Calculated properties

| crystal | system | functional | remark | specific surface energy (mean of both faces) [J/m2] | energy above the bulk monoclinic (P21/c) polymorph [meV per cation] | parent-crystal ΔE vs. bulk monoclinic (P21/c) [meV per cation] | absolute vacuum-level difference between the two surfaces [eV] |
|---|---|---|---|---|---|---|---|
| unsupported (001) nanosheet comprising 5 cationic layers of antipolar Pbca-HfO2 | indexed on a 10.0 × 5.2 × 5.0 Å cell, bare | LDA on r²SCAN+rVV10 geometries | not checked against measurements | 2.0 | 684.6 | 28.9 | 0.00 |